Simulation summary

PtWSe3 [P-1] was studied in r2SCAN+rVV10, where its total magnetic moment per atom equals 0.00 μB per atom. Within r2SCAN+rVV10, CsMnAs [P4/nmm] is found to have a total magnetic moment per atom of 0.00 μB per atom. Within r2SCAN+rVV10, LaHfSbO5 [P4/mmm] is found to have a total magnetic moment per atom of 0.00 μB per atom. Within r2SCANh, BeAl2S4 [Pc] is found to have a total magnetic moment per atom of 0.00 μB per atom. Within r2SCAN+rVV10, ScC3N5 [P1] is found to have a total magnetic moment per atom of 0.00 μB per atom. Within r2SCAN+rVV10, BiSnF5 [Cc] is found to have a total magnetic moment per atom of 0.00 μB per atom. Mn4Ni3Cu8Au [P4/mmm] was studied in DFT (r2SCAN), where its total magnetic moment per atom equals 0.00 μB per atom. Within DFT (r2SCAN), KBaFe3CoAs4 [Ccc2] is found to have a total magnetic moment per atom of 0.00 μB per atom.